At the r2SCAN level, an In atom (neighbours O at 2.06, 2.07, 2.10, 2.15 and 2.16 Å; nearest metal Zn at 3.00 Å; 4.77 Å from the defect) at an O vacancy (charge +1; the missing O was bonded to 1 In and 2 Ga; nearest metals Ga at 1.8 Å, In at 2.3 Å, Ga at 3.0 Å, Zn at 3.1 Å and Ga at 3.4 Å) in amorphous In-Ga-Zn oxide (In:Ga:Zn = 1:1:2) (remark: not checked against measurements; a learned potential made the glass; it may ionize in a larger cell; this method's Ga and In couplings were 30 to 70% too small in two measured radicals; the isotropic part lacks core polarization; this form is never the stable one in HSE06) shows a Fermi contact term for ¹¹⁵In of 361 MHz, a weakest principal hyperfine coupling to the indium-115 nucleus of 354 MHz, an A_mid(¹¹⁵In) (hyperfine principal value of intermediate magnitude) of 356 MHz and a strongest principal hyperfine coupling to the indium-115 nucleus of 374 MHz. According to HSE06 on r²SCAN geometries, an In atom (neighbours O at 2.12, 2.18, 2.22, 2.36 and 2.41 Å; H at 2.16 Å; nearest metal Ga at 2.93 Å; 2.11 Å from the defect) at an O vacancy holding one H (charge 0; as H on metal; the missing O was bonded to 1 In, 1 Ga and 2 Zn; nearest metals Zn at 1.7 Å, In at 2.1 Å, Ga at 2.3 Å, Zn at 2.4 Å and In at 3.4 Å) in amorphous InGaZnO4 (cooled at 270 K/ps) (remark: not checked against measurements; a learned potential made the glass; it may ionize in a larger cell; this method's Ga and In couplings were 30 to 70% too small in two measured radicals; the isotropic part lacks core polarization; this form is never the stable one in HSE06) has a Fermi contact term for ¹¹⁵In of 2018 MHz, a weakest principal hyperfine coupling to the indium-115 nucleus of 1960 MHz, an A_mid(¹¹⁵In) (hyperfine principal value of intermediate magnitude) of 1962 MHz and a strongest principal hyperfine coupling to the indium-115 nucleus of 2132 MHz. According to r2SCAN, an In atom (neighbours O at 2.02, 2.10, 2.16, 2.21 and 2.28 Å; nearest metal In at 2.97 Å; 4.62 Å from the defect) at an O vacancy (charge +1; the missing O was bonded to 2 In and 1 Ga; nearest metals Ga at 1.8 Å, In at 2.5 Å, In at 2.6 Å, Ga at 2.9 Å and In at 3.6 Å) in a-In-Ga-O (cation ratio In:Ga = 3:1) (remark: not checked against measurements; a learned potential made the glass; it may ionize in a larger cell; this method's Ga and In couplings were 30 to 70% too small in two measured radicals; the isotropic part lacks core polarization; this form is never the stable one in HSE06) has a Fermi contact term for ¹¹⁵In of 89.4 MHz, a weakest principal hyperfine coupling to the indium-115 nucleus of 88.1 MHz, an A_mid(¹¹⁵In) (hyperfine principal value of intermediate magnitude) of 88.3 MHz and a strongest principal hyperfine coupling to the indium-115 nucleus of 91.7 MHz. At the HSE06 on r²SCAN geometries level, an In atom (neighbours O at 2.08, 2.09, 2.10 and 2.18 Å; nearest metal Ga at 2.96 Å; 1.67 Å from the defect) with the most spin in its sphere at an O vacancy holding one H (charge 0; as H on metal; the missing O was bonded to 2 In and 2 Ga; nearest metals In at 1.7 Å, Zn at 1.8 Å, Ga at 2.2 Å, Ga at 3.2 Å and Ga at 3.6 Å) in amorphous In-Ga-Zn-O (In:Ga:Zn = 2:3:1) (remark: not checked against measurements; a learned potential made the glass; it may ionize in a larger cell; this method's Ga and In couplings were 30 to 70% too small in two measured radicals; the isotropic part lacks core polarization; this form is never the stable one in HSE06) shows a Fermi contact term for ¹¹⁵In of 1828 MHz, a weakest principal hyperfine coupling to the indium-115 nucleus of 1749 MHz, an A_mid(¹¹⁵In) (hyperfine principal value of intermediate magnitude) of 1755 MHz and a strongest principal hyperfine coupling to the indium-115 nucleus of 1979 MHz.